DFT results

Calculations on BaCu2SnS4 in P3121 with HSE yield a formation energy of -1.0 eV per atom. With r²SCAN, we obtain for K2Ir3O8 in C2/m a maximum local magnetic moment of 0.54 μB, a J_s of 0.00 T and an energy advantage of parallel spin alignment over the best alternative arrangement of -48 meV per magnetic atom. Calculations on KAuCd2 in Cmcm with r²SCAN yield a formation energy of -0.2 eV per atom. With r2SCAN+rVV10, we obtain for Ba4GeP4 in P-43n a formation energy of -1.2 eV per atom. Calculations on CaPr2Te4 in I-42d with r2SCAN+rVV10 yield a formation energy of -1.8 eV per atom. Calculations on Sc5O6 in C2/m with r2SCAN+rVV10 yield a net magnetization of 0.0 μB/atom. With r²SCAN, we obtain for a (013) slab of Y2Co2Cu in Immm a surface formation energy of 1.3 J/m2. Calculations on La4Sb3O4 in I4/mmm with r2SCAN+rVV10 yield a volume of 23 Å³ per atom.